Simulation summary

Mn on Ti's site in tetragonal SrTiO3 [I4/mcm] (charge 0, spin 3/2, about C1 symmetry, nucleus: Sr with 12 O at 2.67 to 2.88 Å, 3.34 Å from the atom with the most spin, mean of 6 alike) was studied in PBEsol on HSE06 geometries (remark: some of the distortion may be the host's own; its structure isn't quite that of the measured centre; the isotropic part lacks core polarization), where its isotropic ⁸⁷Sr hyperfine coupling constant equals -0.59 MHz and its axial hyperfine constant b(⁸⁷Sr) (with A∥ = a + 2b) equals -0.11 MHz.

Sr substituting for Hf adjacent to Sr substituting for Hf in HfZrO4 [Pc, #7] (polar orthorhombic phase, Hf and Zr in alternate (001) planes, charge -1, spin 1/2, about C1 symmetry, nucleus: Sr with 8 O at 2.22 to 2.70 Å, part of the defect, 2.28 Å from the atom with the most spin) was studied in DD-PBE0 on HSE06 geometries (remark: this charge is never the stable one; the isotropic part lacks core polarization), where its isotropic ⁸⁷Sr hyperfine coupling constant equals -21.4 MHz and its axial hyperfine constant b(⁸⁷Sr) (with A∥ = a + 2b) equals -8.08 MHz.